DFT results

With SevenNet-l3i5 (machine-learned potential), we obtain for monoclinic Rb2Li4Ac2BiSb3 (Cm) a volume of 33.5 Å³ per atom. With GFN1-xTB (tight binding), we obtain for monoclinic Pd8Ag (C2/m) a volume of 16.2 Å³ per atom. With BEEF-vdW, we obtain for tetragonal Y4Ir3Au (P4/mmm) a volume of 21.2 Å³ per atom. With PBEsol, we obtain for Be2Ge2PSb2As (P1) a volume of 21.5 Å³ per atom. Calculations on Si2GeSb3Te9 (Cm) with rev-vdW-DF2 yield a volume of 29.5 Å³ per atom. Calculations on hexagonal Ti2NiAl3 (P63/mmc) with r²SCAN (remark: doubtful) yield a volume of 14.8 Å³ per atom. With PBEsol, we obtain for hexagonal BaAuGe (P-6m2) a volume of 27.3 Å³ per atom. With rSCAN, we obtain for tetragonal Ba2SrCaO4 (P4/mmm) a volume of 18.7 Å³ per atom. Calculations on monoclinic NaSbSeS (P2/m) with PBEsol yield a volume of 23.9 Å³ per atom. Calculations on orthorhombic MnCoGe (Cmcm) with PET-OMat-S (machine-learned potential) yield a volume of 12.3 Å³ per atom. Calculations on YInS3 (Cm) with r2SCAN+D3(BJ) yield a volume of 25.3 Å³ per atom. With r²SCAN, we obtain for hexagonal Ba3RhC3N3 (P63/m) a volume of 21.6 Å³ per atom.